Computed values

With r2SCAN meta-GGA, we obtain for O9Re2Sr3 (R-3m) a volume of 13 Å³/atom.
With r2SCAN meta-GGA, we obtain for Ta3GeB2 (P63/mmc) a mean interband ε2 from 800 to 2500 nm of 25.
With r2SCAN meta-GGA, we obtain for CaF7Nb (P21/m) an elastic constant (C44) of 43.3 GPa, an elastic constant (C55) of 37.1 GPa, an elastic constant (C66) of 15.7 GPa, an elastic constant (C15) of -8.3 GPa, an elastic constant (C25) of 2.6 GPa and an elastic constant (C35) of 27.3 GPa.
With r2SCAN meta-GGA, we obtain for La5MgIr3O16 (P-1) a shear modulus of 66.8 GPa, a Young's modulus of 175 GPa, a Poisson ratio of 0.31, a density of 8.05 g/cm³, a hydrostatic bulk modulus of 151 GPa and a universal anisotropy index of 0.11.
Calculations on Ge4Ni15Rh (P4/mmm) with r2SCAN+SOC yield a magnetic anisotropy constant of -0.50 MJ/m³, a magnetic anisotropy energy of -0.12 meV per magnetic atom and a spin magnetisation of 0.28 T.
With r2SCAN+rVV10, we obtain for the 119Sn Mössbauer effect in Bi4SnSr3 (Pmn21) an isomer shift against CaSnO3 or SnO2 (Sn) of 2.57 mm/s, a quadrupole splitting (Sn) of -0.48 mm/s, a field gradient Vzz (Sn) of 5.80 ×10²¹ V/m² and a field gradient's asymmetry (Sn) of 0.05.
With r2SCAN meta-GGA, we obtain for Sc3Ni2Si2 (Pbcm) a mean Bader basin volume (Sc) of 11.5 Å³, a mean Bader basin volume (Ni) of 17.4 Å³ and a mean Bader basin volume (Si) of 21.8 Å³.
With r2SCAN meta-GGA, we obtain for Pa2S3 (Pnma) a formation energy of -1.9 eV/atom.